First-principles data

Co₂PdNi₃ (C2/m, no. 12) by PBEsol => DOS near EF (about ±0.2 eV) 1.138 states/eV per atom, spin polarization near the Fermi level -74.08 %, G_VRH 101.2 GPa, VRH-averaged elastic modulus E 264.0 GPa, largest local spin magnetic moment μ_spin 1.746 μ_B, Hill-averaged Poisson ratio 0.304
Mo₃IrPt₂ (P2/m, no. 10), (100) surface, 4.9 Å thick by r²SCAN => DOS near EF (about ±0.2 eV) 0.747 states/eV per atom
Mn₂Fe₅Al (I4/mmm, no. 139), (100) surface, 7.7 Å thick by HISS => DOS near EF (about ±0.2 eV) 0.200 states/eV per atom, spin polarization near the Fermi level 30.06 %, largest local spin magnetic moment μ_spin 3.895 μ_B
CaRuIrSi₂ (I-4m2, no. 119), (100) surface, 6.2 Å thick by PBEsol => DOS near EF (about ±0.2 eV) 0.645 states/eV per atom
YPd₂Ga (Pnma, no. 62), (100) surface, 10.9 Å thick by WC => DOS near EF (about ±0.2 eV) 0.629 states/eV per atom
YRhSb (F-43m, no. 216), (110) surface, 6.9 Å thick by AM05 => DOS near EF (about ±0.2 eV) 0.844 states/eV per atom
Zr₂ZnIn (Pmmm, no. 47), (110) surface, 5.0 Å thick by vdW-DF2 => DOS near EF (about ±0.2 eV) 1.182 states/eV per atom
Hf₅Fe₄Cu (P4/mmm, no. 123), (101) surface, 9.1 Å thick by PBEsol => DOS near EF (about ±0.2 eV) 0.758 states/eV per atom
RuCo₃ (P-3m1, no. 164), (10-10) surface, 6.7 Å thick by r²SCAN => DOS near EF (about ±0.2 eV) 0.911 states/eV per atom, spin polarization near the Fermi level -48.34 %, largest local spin magnetic moment μ_spin 2.079 μ_B
Ba₂Sr₄Bi₃O₂ (I4/mmm, no. 139), (101) surface, 9.9 Å thick by HSE06 => DOS near EF (about ±0.2 eV) 0.585 states/eV per atom
Ru₃Pt₅ (P4/mmm, no. 123), (110) surface, 7.7 Å thick by PBEsol (remark: doubtful) => DOS near EF (about ±0.2 eV) 1.389 states/eV per atom
Ca8Mg2Rh (C2/m), (001) surface, 6.7 Å film by r²SCAN-L => DOS near EF (about ±0.2 eV) 1.030 states/eV per atom
Au3Cu (Pm-3m) by r²SCAN (remark: doubtful) => DOS near EF (about ±0.2 eV) 0.250 states/eV per atom
Fe₃RhPd₂ (Cmmm, no. 65), (100) surface, 5.7 Å thick by PBEsol => DOS near EF (about ±0.2 eV) 1.077 states/eV per atom, spin polarization near the Fermi level -56.58 %, largest local spin magnetic moment μ_spin 3.109 μ_B
ZrSb (Cmcm), (010) surface, 15.6 Å film by HSE06 => DOS near EF (about ±0.2 eV) 0.519 states/eV per atom
BaRu2Ge2 (Fddd), (010) surface, 10.5 Å film by PBEsol => DOS near EF (about ±0.2 eV) 0.714 states/eV per atom
Hf₂AlB₆, (10-10)-cut slab, film thickness ca. 9 Å, Miller–Bravais indices {11-20} in the underlying hexagonal lattice by HSE06 => DOS near EF (about ±0.2 eV) 0.290 states/eV per atom
Y5ZrN6 (C2/m), (010) surface, 5.1 Å film by PBEsol => DOS near EF (about ±0.2 eV) 0.254 states/eV per atom
Pt5Al (Cmmm), (010) surface, 17.5 Å film by HSE06 => DOS near EF (about ±0.2 eV) 0.532 states/eV per atom
ThSb (Pm-3m), (110) surface, 16.2 Å film by r²SCAN+SOC => DOS near EF (about ±0.2 eV) 0.962 states/eV per atom
HfCoNiIn (F-43m) by HSE06 => DOS near EF (about ±0.2 eV) 0.120 states/eV per atom, spin polarization near the Fermi level 99.74 %, largest local spin magnetic moment μ_spin 1.738 μ_B
Hf3Zn2In (P4/mmm) by HSEsol => DOS near EF (about ±0.2 eV) 0.610 states/eV per atom
UIr2Ge2 (P4/nmm) by vdW-DF2 (remark: not the ground state) => DOS near EF (about ±0.2 eV) 1.280 states/eV per atom, spin polarization near the Fermi level 54.05 %, largest local spin magnetic moment μ_spin 2.139 μ_B
Nb₂Fe (I4/mmm, no. 139), (100) surface, 7.8 Å thick by HSE06 => DOS near EF (about ±0.2 eV) 0.564 states/eV per atom, spin polarization near the Fermi level 6.52 %, largest local spin magnetic moment μ_spin 3.188 μ_B